Simulation summary

N on Se's site in free-standing monolayer WSe2 (2H) under 2% biaxial compression | dielectric-dependent range-separated hybrid r²SCAN | most stable charge with Fermi level in mid gap: -1 e | highest stable charge: 0.00 e | lowest stable charge: -1 e
polar dissociation of an isolated AlH2(OH2) molecule to AlH2⁻ and H2O⁺ by electron impact | ωB97M-V//ωB97X-D3(BJ) (remark: not checked against measurements) | thermochemical threshold energy at 0 K: 11.96 eV
the gas-phase ion-pair formation e⁻ + CF3OCF=CF2 → CF2CFO⁻ + CF3⁺ + e⁻, parent molecule: perfluoro(methyl vinyl ether) | PBE0-D3(BJ)//ωB97X-D3(BJ) (remark: not checked against measurements) | thermochemical threshold energy at 0 K: 9.34 eV
isolated Pt adatom on Cu(100) under 1.5% biaxial tensile strain | PBEsol (remark: the same calculation in r2SCAN+rVV10 missed its lab check on metal adatoms) | adsorption energy from the free atom (negative if bound): -5.642 eV
unimolecular decomposition FeOCl⁻ → Cl⁻ + FeO in vacuum | ωB97M-V//ωB97X-D3(BJ) (remark: not checked against measurements; the double hybrid and the other functionals disagree) | dissociation energy at 0 K: 3.12 eV
the gas-phase dissociative electron attachment e⁻ + Ti(CF3)(OMe)3 → Ti(CF3)(OMe)2 + OCH3⁻ | r²SCAN-D4//ωB97X-D3(BJ) (remark: not checked against measurements) | thermochemical threshold energy at 0 K: 2.81 eV
gas-phase reaction Pd(hfac)2 → Pd(hfac) + hfac, hfac: hexafluoroacetylacetonato | a collision-limit estimate on ωB97M-V//PBE0-D3(BJ) (remark: not checked against measurements; the functionals disagree widely) | log10 of an upper bound on the high-pressure rate constant in s⁻¹ (200 °C): -12.9 | log10 of an upper bound on the high-pressure rate constant in s⁻¹ (300 °C): -6.6 | log10 of an upper bound on the high-pressure rate constant in s⁻¹ (400 °C): -2.2
an isolated pair of neutral Cl and Co atoms, lowest electronic state found, relative to the separate atoms | scalar-relativistic CCSD(T) (remark: not checked against measurements) | interaction energy (1.1 Å apart): 36.40 eV | interaction energy (1.2 Å apart): 22.42 eV | interaction energy (1.3 Å apart): 13.20 eV | interaction energy (1.4 Å apart): 7.054 eV | interaction energy (1.5 Å apart): 2.982 eV | interaction energy (1.6 Å apart): 0.345 eV